| formula | symmetry | functional | result |
|---|---|---|---|
| Ga<sub>2</sub>PtLa | Cmcm | r2SCAN | N(E<sub>F</sub>) with SOC 0.65 per eV per atom |
| AlPtPd | Pnma | r2SCAN | Al quadrupolar coupling magnitude 6.27 MHz; highest zero-field quadrupole resonance frequency of the Al nuclei 1.88 MHz |
| ZnCaGe | P-6m2 | r2SCAN | product of resistivity and electron mean free path along the least favourable axis 79.4 ×10⁻¹⁶ Ω m² |
| Np<sub>3</sub>Tl<sub>3</sub>GeS<sub>8</sub> | R-3m | r²SCAN+rVV10 | 300 K effective density of valence-band states N<sub>V</sub> 1.4e+20 per cm³; spacing between the uppermost valence band and the next one of like spin 0.00 eV; ΔE to VB top of opposite spin 0.53 eV |
| V<sub>2</sub>K<sub>2</sub>RbCsO<sub>7</sub> | C2/m | HSE06 | calculated minimum direct energy gap 5.07 eV; calculated band-gap energy (incl. SOC) 5.06 eV |
| Ir<sub>3</sub>Bi<sub>7</sub>O<sub>18</sub> | Cm | r2SCAN | C<sub>44</sub> 68.5 GPa; C<sub>55</sub> 40.0 GPa; C<sub>66</sub> 33.1 GPa; C<sub>15</sub> 33.6 GPa; C<sub>25</sub> 19.9 GPa; C<sub>35</sub> 7.8 GPa |
| Cu<sub>2</sub>PbF<sub>6</sub> | C2/m | r²SCAN+U | shortest Cu–F bond length 1.91 Å; shortest Pb–F bond length 2.45 Å |
| Zr<sub>3</sub>Si<sub>2</sub> | P4/mbm | r2SCAN | EFG V<sub>zz</sub> (Si) 1.93 ×10²¹ V/m²; Si-site field-gradient asymmetry parameter 0.56 |